Simulation summary

DFT-HSE06 gives Na6LaBi3 [No. 166] a magnetic moment per atom of 0.00 μB per atom.
DFT-r2SCAN predicts that BiZrO4 [No. 2] has a magnetic moment per atom of 0.00 μB per atom.
r2SCANh gives ZnBe4(CN2)5 [No. 131] a magnetic moment per atom of 0.00 μB per atom.
r2SCAN+rVV10 gives Ge3TeSe2 [No. 164] a magnetic moment per atom of 0.00 μB per atom.
r2SCAN+D4 predicts that HfGeTe [No. 129] has a magnetic moment per atom of 0.00 μB per atom.
DFT-r2SCAN predicts that Mg5Ni5Sb [P3m1] has a magnetic moment per atom of 0.00 μB per atom.
r2SCAN+rVV10 gives Mo3B2S9 [No. 189] a magnetic moment per atom of 0.00 μB per atom.
DFT-r2SCAN predicts that chalcopyrite zinc silicon arsenide has a magnetic moment per atom of 0.00 μB per atom.
rev-vdW-DF2 gives SrLa2Ta2O3N4 [No. 36] a magnetic moment per atom of 0.00 μB per atom.
DFT-r2SCAN gives Hf3TaN2 [No. 164] a magnetic moment per atom of 0.00 μB per atom.
DFT-PBEsol predicts that potassium magnesium phosphate (KMgPO4) [No. 173] has a magnetic moment per atom of 0.00 μB per atom.
r2SCAN+rVV10 predicts that Sr4Ca2Cd3Sb6 [No. 6] has a magnetic moment per atom of 0.00 μB per atom.
r2SCAN+U gives La2CrO6 [No. 15] a magnetic moment per atom of 0.00 μB per atom.
DFT-r2SCAN gives yttrium scandium aluminum garnet (Y3Sc2Al3O12) [No. 230] a magnetic moment per atom of 0.00 μB per atom.
DFT-r2SCAN predicts that TiNb4MoSn2 [No. 6] has a magnetic moment per atom of 0.00 μB per atom.
r2SCAN+rVV10 gives Li2Sr2Ca2Ge2Te4Se3 [R-3m] a magnetic moment per atom of 0.00 μB per atom.